First-principles data

amorphous SiO2 with 4.1 OH per nm², reaction [C2H3O2]* + Hf(MeCp)2Me2 → Me* + [C2H3O2]Hf(MeCp)2Me (Hf(MeCp)2Me2 = dimethylbis(methylcyclopentadienyl)hafnium) at a full inhibitor layer of acetic acid (bound by AcOH + OH* → C2H3O2* + H2O; 3.4 per nm²), less one molecule per cell,, 1.45 nm² cell, gas at 10 Pa by transition-state theory on r2SCAN+rVV10 (remark: not checked against measurements; from a constrained structure, not a true saddle; one patch of a glass that a learned potential made; the slab has a lower form; with estimated vibrations) => log10 of the prefactor of the reaction from the adsorbed state in s⁻¹ (250 °C) 11.2, log10 of the rate constant of the reaction from the adsorbed state in s⁻¹ (250 °C) -1.4